cerium antimonide (space group Fm-3m, No. 225), (001)-plane biaxial strain: +2%
functional: LDA
remark: doubtful
average DOS within approximately ±0.2 eV of the Fermi level: 3.359 states/eV per atom
DOS spin polarization near EF: 94.71 %